DFT results

Within r²SCAN, amorphous CoSiB (atomic ratio Co:Si:B = 67:9:24) (remark: a learned potential made the glass; this method failed its lab check) is found to have a κ_lat at room temperature of 0.89 W m⁻¹ K⁻¹.
amorphous FeCoBP (atomic ratio Fe:Co:B:P = 60:8:20:12) was studied in r²SCAN (remark: a learned potential made the glass; this method failed its lab check), where its κ_lat at room temperature equals 0.82 W m⁻¹ K⁻¹.
amorphous CoZr (atomic ratio Co:Zr = 86:14) was studied in r²SCAN (remark: a learned potential made the glass; some cells are partly ordered; this method failed its lab check), where its κ_lat at room temperature equals 0.88 W m⁻¹ K⁻¹.
amorphous FeZrB (atomic ratio Fe:Zr:B = 78:10:12) was studied in r²SCAN (remark: a learned potential made the glass; this method failed its lab check), where its κ_lat at room temperature equals 0.84 W m⁻¹ K⁻¹.